Simulation summary

Calculations on the reaction O-SiCl3* + H2O → O-SiCl2(OH)* + HCl (co-reactant's ligand exchange; following O-H* + SiCl4 → O-SiCl3* + HCl; the grafted Si is bonded to one O of the surface) on hydroxylated (101) surface of α-cristobalite SiO2, 4.9 OH nm⁻², all single silanols (surface cell area 1.63 nm²) with transition-state theory on HSE06-D3(BJ)//r2SCAN+rVV10 (remark: r2SCAN+rVV10 missed its lab check on barriers; a higher saddle may lie on the way) yield a log10 of the gas-surface reaction rate in s⁻¹ per free site at a reactant gas pressure of 1 Torr and 100 °C of 0.0, a log10 of the gas-surface reaction rate in s⁻¹ per free site at a reactant gas pressure of 1 Torr and 200 °C of 0.0, a log10 of the gas-surface reaction rate in s⁻¹ per free site at a reactant gas pressure of 1 Torr and 300 °C of 0.1, a log10 of the gas-surface reaction rate in s⁻¹ per free site at a reactant gas pressure of 1 Torr and 400 °C of 0.1, a log10 of the rate constant in s⁻¹ from the adsorbed state at 100 °C of 1.8 and a log10 of the rate constant in s⁻¹ from the adsorbed state at 200 °C of 3.7.

Calculations on the etch step (*Si)2(*SiH)Si(CH3) + H2O(g) → (*Si)2Si(CH3)(OH) + *SiH2 (H2O breaking the Si-Si dimer bond) on Si(100)-2×1 with the dangling bond of every dimer atom saturated by one H (1.18 nm² supercell) with transition-state theory on r2SCAN+rVV10 (remark: this method missed its lab check on barriers) yield a log₁₀[r(1 Torr, 25 °C)/s⁻¹] for reaction from the gas phase (r per free site) of -20.5, a log₁₀[r(1 Torr, 250 °C)/s⁻¹] for reaction from the gas phase (r per free site) of -10.9, a log₁₀[r(1 Torr, 600 °C)/s⁻¹] for reaction from the gas phase (r per free site) of -5.6, a log10 of the rate constant in s⁻¹ for reaction from the adsorbed state at 25 °C of -14.8 and a log10 of the rate constant in s⁻¹ for reaction from the adsorbed state at 250 °C of -4.1.